HISS run on GaN (gallium nitride), complex formed by a nitrogen monovacancy and a magnesium substitutional on gallium, total spin moment of 0 μB in the +2 charge state and 1 μB in the +1 charge state (remark: one charge is never the lowest (negative U); from an extrapolated curve; such barriers missed their lab check, and real ones can be far lower) finished: classical thermal barrier for electron capture from the 1D configuration-coordinate model, starting charge state +2 = 0.79 eV
HSE06 hybrid DFT run on β-Ga2O3 (C2/m), S on O's site, on the O site with 3 Ga neighbours at a mean 1.91 Å, net spin 1 μB at charge +3 and 0 μB at charge +2 (remark: one charge is never the lowest (negative U); the host also self-traps holes; such barriers missed their lab check, and real ones can be far lower) finished: classical barrier to hole trapping by the defect in charge state +2, from configuration-coordinate curves = 0.07 eV, non-radiative hole-capture barrier by Marcus theory, starting from charge state +2 = 0.08 eV
HSE06 hybrid DFT run on beta-Si3N4 (P63/m), interstitial O next to interstitial O, net spin 0 μB at charge 0 and 1 μB at charge -1, in a metastable form at charge 0 (remark: from an extrapolated curve; such barriers missed their lab check, and real ones can be far lower) finished: classical barrier to hole trapping by the defect in charge state -1, from configuration-coordinate curves = 0.05 eV
HISS run on AlN (aluminum nitride), native nitrogen interstitial, total spin moment of 1 μB in the +2 charge state and 2 μB in the +1 charge state (remark: such barriers missed their lab check, and real ones can be far lower) finished: classical barrier to hole trapping by the defect in charge state +1, from configuration-coordinate curves = 0.06 eV, non-radiative hole-capture barrier by Marcus theory, starting from charge state +1 = 0.09 eV
HISS run on monoclinic HfO2 (P21/c), vacancy of O next to interstitial H, on the O site with 4 Hf neighbours at a mean 2.20 Å, net spin 1 μB at charge 0 and 0 μB at charge -1, in a metastable form at charge 0 (remark: one charge is never the lowest (negative U); one vibration describes it poorly; such barriers missed their lab check, and real ones can be far lower) finished: classical thermal barrier for electron capture from the 1D configuration-coordinate model, starting charge state 0 = 0.04 eV, Marcus barrier height for electron trapping at the defect with charge 0 = 0.03 eV
HSE06 hybrid DFT run on ZnO (zinc oxide), osmium substitutional on zinc, N↑ − N↓ equivalent to 2 μB at q = +2 and 3 μB at q = +1, higher-lying local minimum at q = +2 (remark: a lower electronic state was found; the spin is unsure; such barriers missed their lab check, and real ones can be far lower) finished: classical barrier to hole trapping by the defect in charge state +1, from configuration-coordinate curves = 0.28 eV
HSE06 hybrid DFT run on rutile (titanium dioxide), fluorine substitutional on oxygen, total spin moment of 0 μB in the +1 charge state and 1 μB in the 0 charge state (remark: depends on the cell's size; from an extrapolated curve; such barriers missed their lab check, and real ones can be far lower) finished: classical thermal barrier for electron capture from the 1D configuration-coordinate model, starting charge state +1 = 0.12 eV, Marcus barrier height for electron trapping at the defect with charge +1 = 0.12 eV
HSE06 hybrid DFT run on corundum (alumina), complex formed by an oxygen monovacancy and a fluorine substitutional on oxygen, total spin moment of 1 μB in the 0 charge state and 0 μB in the -1 charge state (remark: such barriers missed their lab check, and real ones can be far lower) finished: classical thermal barrier for electron capture from the 1D configuration-coordinate model, starting charge state 0 = 0.01 eV, Marcus barrier height for electron trapping at the defect with charge 0 = 0.01 eV
r2SCAN meta-GGA run on ordered Hf0.5Zr0.5O2 (#7), nitrogen substitutional on oxygen, on the O sublattice with 1 Hf and 2 Zr neighbours, average bond length 2.11 Å, total magnetization 0 μB for q = +3 and 1 μB for q = +2, in a metastable structure at q = +2 (remark: it has rearranged away from the named sites; the carrier changes its orbital on the way; one vibration describes it poorly; the host also self-traps holes; such barriers missed their lab check, and real ones can be far lower) finished: classical barrier to hole trapping by the defect in charge state +2, from configuration-coordinate curves = 0.43 eV
r2SCAN meta-GGA run on GaAs (gallium arsenide), tungsten substitutional on gallium, total spin moment of 2 μB in the +1 charge state and 1 μB in the 0 charge state (remark: the spin is unsure; from an extrapolated curve; such barriers missed their lab check, and real ones can be far lower) finished: classical thermal barrier for electron capture from the 1D configuration-coordinate model, starting charge state +1 = 0.06 eV
HISS run on alpha-quartz silica, complex formed by an oxygen monovacancy and a boron substitutional on silicon, total spin moment of 1 μB in the 0 charge state and 0 μB in the -1 charge state (remark: the pair isn't bound at some charges; one vibration describes it poorly; the carrier moves to other atoms on the way, and a lower barrier may exist; such barriers missed their lab check, and real ones can be far lower) finished: classical barrier to hole trapping by the defect in charge state -1, from configuration-coordinate curves = 2.12 eV, non-radiative hole-capture barrier by Marcus theory, starting from charge state -1 = 1.17 eV
r2SCAN meta-GGA run on cubic Y2O3 (Ia-3), Zn on Y's site, on the Y site with 6 O neighbours at a mean 2.28 Å, net spin 0 μB at charge -1 and 1 μB at charge -2 (remark: it has rearranged away from the named sites; one charge is never the lowest (negative U); one vibration describes it poorly; one charge would lose its carrier to a band; from an extrapolated curve; such barriers missed their lab check, and real ones can be far lower) finished: classical thermal barrier for electron capture from the 1D configuration-coordinate model, starting charge state -1 = 0.53 eV, Marcus barrier height for electron trapping at the defect with charge -1 = 0.51 eV
DD-r2SCAN run on monoclinic InGaZnO4 (IGZO) (#10), complex formed by a tin substitutional on indium and a lithium substitutional on zinc, cation-ordered model, 6-fold O-coordinated In site, mean neighbour distance 2.19 Å, spin moment 2 μB at charge +2 and 1 μB at charge +1 (remark: the pair isn't bound at some charges; from an extrapolated curve; such barriers missed their lab check, and real ones can be far lower) finished: classical thermal barrier for electron capture from the 1D configuration-coordinate model, starting charge state +2 = 0.83 eV, Marcus barrier height for electron trapping at the defect with charge +2 = 1.12 eV, classical barrier to hole trapping by the defect in charge state +1, from configuration-coordinate curves = 0.07 eV, non-radiative hole-capture barrier by Marcus theory, starting from charge state +1 = 0.08 eV
HSE06 hybrid DFT run on CuAu-I ordered In0.5Ga0.5As, copper substitutional on gallium, total spin moment of 1 μB in the -1 charge state and 0 μB in the -2 charge state (remark: from an extrapolated curve; such barriers missed their lab check, and real ones can be far lower) finished: classical barrier to hole trapping by the defect in charge state -2, from configuration-coordinate curves = 0.40 eV
HISS run on Si (silicon), complex formed by a substitutional bismuth impurity and a substitutional gold impurity, N↑ − N↓ equivalent to 3 μB at q = +1 and 2 μB at q = 0, higher-lying local minimum at q = 0 (remark: the spin is unsure; from an extrapolated curve; such barriers missed their lab check, and real ones can be far lower) finished: classical thermal barrier for electron capture from the 1D configuration-coordinate model, starting charge state +1 = 2.41 eV, classical barrier to hole trapping by the defect in charge state 0, from configuration-coordinate curves = 0.20 eV
DD-r2SCAN run on 4H-SiC (P63mc), Ge on Si's site next to a vacancy of C, on the hexagonal site of Si and the quasi-cubic site of C, net spin 1 μB at charge +1 and 0 μB at charge 0 (remark: a lower electronic state was found; from an extrapolated curve; such barriers missed their lab check, and real ones can be far lower) finished: classical thermal barrier for electron capture from the 1D configuration-coordinate model, starting charge state +1 = 0.42 eV
HSE06 hybrid DFT run on cubic indium oxide, selenium substitutional on oxygen, total spin moment of 0 μB in the +6 charge state and 1 μB in the +5 charge state (remark: it has rearranged away from the named sites; one charge is never the lowest (negative U); an unsure charge correction; one vibration describes it poorly; the host also self-traps holes; such barriers missed their lab check, and real ones can be far lower) finished: classical barrier to hole trapping by the defect in charge state +5, from configuration-coordinate curves = 0.62 eV
DD-r2SCAN run on rutile tin dioxide (#136), ruthenium substitutional on tin, total spin moment of 3 μB in the +1 charge state and 2 μB in the 0 charge state (remark: such barriers missed their lab check, and real ones can be far lower) finished: classical thermal barrier for electron capture from the 1D configuration-coordinate model, starting charge state +1 = 0.63 eV, Marcus barrier height for electron trapping at the defect with charge +1 = 0.65 eV, classical barrier to hole trapping by the defect in charge state 0, from configuration-coordinate curves = 0.52 eV, non-radiative hole-capture barrier by Marcus theory, starting from charge state 0 = 0.47 eV
HISS run on tetragonal germanium dioxide, cadmium substitutional on germanium, total spin moment of 1 μB in the -1 charge state and 0 μB in the -2 charge state (remark: such barriers missed their lab check, and real ones can be far lower) finished: classical thermal barrier for electron capture from the 1D configuration-coordinate model, starting charge state -1 = 1.44 eV, Marcus barrier height for electron trapping at the defect with charge -1 = 1.80 eV, non-radiative hole-capture barrier by Marcus theory, starting from charge state -2 = 0.24 eV
r2SCAN meta-GGA run on m-zirconia, palladium substitutional on zirconium, total spin moment of 1 μB in the -3 charge state and 0 μB in the -4 charge state (remark: it has rearranged away from the named sites; a lower electronic state was found; one vibration describes it poorly; the host also self-traps holes; such barriers missed their lab check, and real ones can be far lower) finished: classical barrier to hole trapping by the defect in charge state -4, from configuration-coordinate curves = 2.31 eV, non-radiative hole-capture barrier by Marcus theory, starting from charge state -4 = 0.72 eV
HSE06 hybrid DFT run on fluorite calcium fluoride, lanthanum substitutional on calcium, N↑ − N↓ equivalent to 1 μB at q = 0 and 0 μB at q = -1, higher-lying local minimum at q = -1 (remark: such barriers missed their lab check, and real ones can be far lower) finished: classical thermal barrier for electron capture from the 1D configuration-coordinate model, starting charge state 0 = 0.31 eV
r2SCAN meta-GGA run on hexagonal lanthanum oxide (#164), silicon substitutional on lanthanum, N↑ − N↓ equivalent to 1 μB at q = 0 and 0 μB at q = -1, higher-lying local minimum at q = 0 (remark: one charge is never the lowest (negative U); the host also self-traps holes; such barriers missed their lab check, and real ones can be far lower) finished: classical barrier to hole trapping by the defect in charge state -1, from configuration-coordinate curves = 0.64 eV, non-radiative hole-capture barrier by Marcus theory, starting from charge state -1 = 0.60 eV
r2SCAN meta-GGA run on tetragonal strontium titanate, gold substitutional on titanium, total spin moment of 0 μB in the -1 charge state and 1 μB in the -2 charge state (remark: one charge is never the lowest (negative U); depends on the cell's size; may include a distortion of the host itself; such barriers missed their lab check, and real ones can be far lower) finished: classical thermal barrier for electron capture from the 1D configuration-coordinate model, starting charge state -1 = 0.12 eV, classical barrier to hole trapping by the defect in charge state -2, from configuration-coordinate curves = 0.29 eV
HISS run on zinc blende ZnS, sulfur on the zinc site, total spin moment of 1 μB in the +1 charge state and 0 μB in the 0 charge state (remark: the carrier changes its orbital on the way; from an extrapolated curve; such barriers missed their lab check, and real ones can be far lower) finished: classical barrier to hole trapping by the defect in charge state 0, from configuration-coordinate curves = 0.03 eV